First-principles data

Formula & Space group & Case & Method & Remark & Surface formation energy [J/m2] & experiment \\
\hline
InP (indium phosphide) & - & (110) face, 16.9-Å-thick slab & GGA-PBE & - & 0.6 & surface energy = 0.86 J/m² (single crystal, (110) face, indentation bend fracture) \\
hexagonal CoGeMn & P63/mmc & (11-20) face, 8.2-Å-thick slab & GGA-PBE & - & 1.6 & - \\
Fe3Ge (iron germanide) & Pm-3m & (111) face, 6.3-Å-thick slab & r²SCAN & doubtful: it includes the strain energy of another functional's geometry & 1.8 & - \\
HgSnN2 (mercury tin nitride) & R3m & (11-20) face, 7.1-Å-thick slab & MACE-MPA-0 (machine-learned potential) & - & 0.6 & - \\
CuAl2-type FeSn2 & - & (101) face, 10.2-Å-thick slab & DFT-LDA & not the ground state; doubtful: it includes the strain energy of another functional's geometry & 1.1 & - \\
CN4Zr5 & C2/m & (100) face, 14.0-Å-thick slab & GGA-PBEsol & - & 2.8 & - \\
L12 Ag3Mg & - & (111) face, 4.7-Å-thick slab & GGA-PBEsol & - & 1.0 & - \\
GeNV3 & Cmcm & (110) face, 11.5-Å-thick slab & WC & doubtful: it includes the strain energy of another functional's geometry & 2.6 & - \\
o-HfO2 & Pca21 & (100) face, 10.5-Å-thick slab & GGA-PBE & - & 1.2 & - \\
VW2 intermetallic & Fmmm & (001) face, 6.5-Å-thick slab & PET-OMAD-S (machine-learned potential) & - & 3.3 & - \\
rock-salt BaO & Fm-3m & (001) face, 8.4-Å-thick slab & DFT-LDA & doubtful: it includes the strain energy of another functional's geometry & 0.5 & - \\
AlGaO3 (aluminum gallium oxide) & R3c & (11-20) face, 4.9-Å-thick slab & GGA-PBEsol & - & 1.7 & - \\
Ag2PdO2 (silver palladium oxide) & Immm & (010) face, 11.4-Å-thick slab & LAK & doubtful: it includes the strain energy of another functional's geometry & 0.8 & - \\
GaPSZn & R3m & (11-20) face, 7.6-Å-thick slab & GGA-PBEsol & - & 0.7 & - \\
corundum-type In2O3 & - & (0001) face, 7.3-Å-thick slab & PBEsol+D3(BJ) & doubtful: it includes the strain energy of another functional's geometry & 1.4 & - \\
CoNiAl2 intermetallic & P4/mmm & (110) face, 8.0-Å-thick slab & GGA-PBE & doubtful: it includes the strain energy of another functional's geometry & 1.8 & - \\
AuCuSn2 intermetallic & P312 & (11-20) face, 3.7-Å-thick slab & DFT-LDA & doubtful: it includes the strain energy of another functional's geometry & 0.8 & - \\
altaite (PbTe) & - & (001) face, 16.4-Å-thick slab & r²SCAN+rVV10 & doubtful: it includes the strain energy of another functional's geometry & 0.3 & - \\
Ru2Ni & P-3m1 & (11-20) surface, 5.3 Å film & GGA-PBEsol & - & 3.0 & - \\
Mn2IrCoGe2 (manganese iridium cobalt germanide) & P-6m2 & (11-20) face, 8.3-Å-thick slab & GGA-PBEsol & - & 1.7 & - \\
ZrTiO4 (zirconium titanium oxide) & P2/c & (001) face, 10.3-Å-thick slab & GGA-PBE & - & 0.9 & - \\
FeCoNi2B2 (iron cobalt nickel boride) & Fmm2 & (110) face, 3.6-Å-thick slab & DFT-LDA & doubtful: it includes the strain energy of another functional's geometry & 3.2 & - \\
ZrTi2N3 (zirconium titanium nitride) & I4/mmm & (110) face, 4.4-Å-thick slab & PET-OMAD-S (machine-learned potential) & - & 1.3 & - \\
CGa2S & R3m & (11-20) face, 5.3-Å-thick slab & PET-MAD-S 1.6 (machine-learned potential) & - & 1.2 & - \\